First-principles data

At the r2SCAN+SOC level, Tl2MgBr2Cl2 (I4/mmm) shows a hole conductivity effective mass (directional harmonic mean) of 0.827 m_e. According to r2SCAN meta-GGA, WBi₂O₆ (Aea2) (remark: doubtful) has a hole conductivity effective mass (directional harmonic mean) of 4.611 m_e. According to DFT (PBEsol), Al₆InP₇ (R3m) (uniaxially strained by -2% along [112̄0]) has a hole conductivity effective mass (directional harmonic mean) of 0.381 m_e, a total energy per atom referenced to zero strain of 3.192 meV atom⁻¹ and a longitudinal stress in uniaxial tension (+) or compression (−) of -2.418 GPa. At the r2SCAN+D3(BJ) level, CdAg₂SiS₂Se₂ (C2) (uniaxially strained by +1.6% along [010]) shows a hole conductivity effective mass (directional harmonic mean) of 1.070 m_e. At the WC level, SrScAgTe3 (C2/m) (remark: doubtful: the gap is so narrow that the bands may be inverted) shows a hole conductivity effective mass (directional harmonic mean) of 0.252 m_e. According to r2SCAN+SOC, WTiK₂N₄ (I4̄) has a hole conductivity effective mass (directional harmonic mean) of 0.898 m_e. According to TASK, In₂CuAgTe₄ (I4̄2m) has a hole conductivity effective mass (directional harmonic mean) of 0.195 m_e. At the r2SCAN meta-GGA level, ordered Cu₂MgSi₀.₅Ge₀.₅S₄ (Amm2) shows a hole conductivity effective mass (directional harmonic mean) of 0.646 m_e. According to rSCAN, ordered Ba₀.₅Sr₀.₅Pb₂O₃ (Amm2) has a hole conductivity effective mass (directional harmonic mean) of 0.512 m_e. According to DFT (PBEsol), ordered AlAs₀.₈₇₅Sb₀.₁₂₅ (I4̄2m) has a hole conductivity effective mass (directional harmonic mean) of 0.240 m_e. At the EV93 level, CsSe₃ (P1̄) (lattice fixed to that of CsS₃) shows a hole conductivity effective mass (directional harmonic mean) of 1.197 m_e. At the rev-vdW-DF2 level, WTe2 (P-6m2) (-1.5% biaxial strain in the (0001) plane, other dimensions held) shows a hole conductivity effective mass (directional harmonic mean) of 0.672 m_e, a total energy per atom referenced to zero strain of 6.045 meV atom⁻¹ and an average in-plane stress (tensile positive) of -2.512 GPa. At the DFT-LDA level, ordered GeSe₀.₅Te₀.₅ (Cm) shows a hole conductivity effective mass (directional harmonic mean) of 0.058 m_e. At the BLYP level, Y3O4Br (P4/mmm) shows a hole conductivity effective mass (directional harmonic mean) of 1.179 m_e. According to DFT (PBEsol), HgK₄P₂ (R3̄m) (-0.5% isotropic strain within the (112̄0) plane) (remark: doubtful) has a hole conductivity effective mass (directional harmonic mean) of 2.212 m_e. At the GLLB-SC level, hexagonal CdTe (under +3% shear between [0001] and [112̄0]) shows a hole conductivity effective mass (directional harmonic mean) of 0.226 m_e. Measurements on unstrained CdTe (F-43m) find a hole mass of 0.72 m_e.